DFT results

Calculations on Br6LiTc (C2/m) with r2SCAN+rVV10 yield a mean atomic volume of 26.7 Å3/atom. With r²SCAN, we obtain for Au5Ba2Ge2 (P4/mmm) a shortest Au–Ge distance of 2.50 Å and a shortest Ba–Au distance of 3.37 Å. With r²SCAN, we obtain for Cu2ScZr (P4/mmm) a density of states at the Fermi level of 0.67 per eV per atom. Calculations on GaNb2Pt9 (P4/mmm) with r²SCAN yield an absolute value of the nuclear quadrupole coupling constant of gallium of 4.89 MHz and a highest nuclear quadrupole resonance frequency of gallium of 2.45 MHz. Calculations on CGd2GeO7 (P-1) with r²SCAN yield an average partial charge on gadolinium by Bader partitioning of 2.26 e, an average partial charge on germanium by Bader partitioning of 2.44 e, an average partial charge on carbon by Bader partitioning of 2.38 e and an average partial charge on oxygen by Bader partitioning of -1.33 e. With r2SCAN+rVV10, we obtain for PuRb3S6Sc2 (C2/m) a J_s of 0.19 T. Calculations on YInSn2Br8 (P2/m) with r2SCAN+rVV10 yield a shortest Y–Br distance of 2.80 Å, a shortest Sn–Br distance of 2.88 Å and a shortest In–Br distance of 3.16 Å. With r2SCAN shifted to the HSE06 gap, we obtain for O8Sb3Ta (P1) a refractive index extrapolated to infinite wavelength of 2.19, an optical dielectric constant of 4.81, a refractive index at 589 nm of 2.27, a birefringence Δn at long wavelengths of 0.107, a birefringence at 589 nm of 0.124 and a reciprocal dispersive power of 21. With r2SCAN+U, we obtain for Cr3F19Sr5 (P1) an onset of opposite-spin states below the top of the valence band of 1.78 eV and an onset of opposite-spin states above the bottom of the conduction band of 1.26 eV. With r²SCAN, we obtain for Ba2GaSn3 (Cm) a tin 5s occupation number per atom of 1.5, a centre of gravity of the occupied Sn 5s states with respect to the Fermi energy of -7.36 eV, a tin 5p occupation number per atom of 3.1 and a centre of gravity of the occupied Sn 5p states with respect to the Fermi energy of -2.36 eV. Calculations on Nb5Ga2As (I4/mcm) with r²SCAN yield a V_zz(Ga) of 4.06 ×10²¹ V/m², an EFG asymmetry parameter η at the Ga site of 0.79, an absolute value of the nuclear quadrupole coupling constant of gallium of 16.8 MHz, a highest nuclear quadrupole resonance frequency of gallium of 9.22 MHz, a V_zz(As) of 5.35 ×10²¹ V/m² and an EFG asymmetry parameter η at the As site of 0.00. With r2SCAN+rVV10, we obtain for At3Cu2 (Imm2) a Cu-3d N(E_F) per eV per Cu atom of 0.61 and an At-6p N(E_F) per eV per At atom of 0.79.